trigonal Hf₃S₂Se₃Te [No. 156] by rev-vdW-DF2 => E_f -1.45 eV atom⁻¹
orthorhombic ScB₇N₈ [No. 44] by LDA (remark: doubtful: it includes the strain energy of another functional's geometry) => E_f -0.99 eV atom⁻¹
rhombohedral CdMnTe₂ [No. 160] by PBE (remark: not the ground state) => E_f -0.25 eV atom⁻¹
cubic Hf₄Co₇Ge₆ [No. 229] by PBE => E_f -0.58 eV atom⁻¹
tetragonal Ca₂CdH₆ [No. 139] by PET-OMAD-S (machine-learned potential) => E_f -0.31 eV atom⁻¹
orthorhombic ZrTi₃Si₈ [No. 38] by MS2 (remark: doubtful: it includes the strain energy of another functional's geometry) => E_f -0.45 eV atom⁻¹
monoclinic CdCo₂O₃ [No. 8] by r²SCAN (remark: doubtful: it includes the strain energy of another functional's geometry) => E_f -1.10 eV atom⁻¹
cubic TmNiP [No. 216] by PBEsol => E_f -0.79 eV atom⁻¹
rhombohedral LiHP₂O₆ [No. 155] by PBEsol => E_f -1.63 eV atom⁻¹
B8 BeTe by PET-OMAD-S (machine-learned potential) => E_f 0.06 eV atom⁻¹
monoclinic LiBSe₂ [No. 8] by PBEsol => E_f -0.36 eV atom⁻¹
trigonal PbGe₅C₆ [No. 156] by PET-MAD-S 1.6 (machine-learned potential) => E_f 0.63 eV atom⁻¹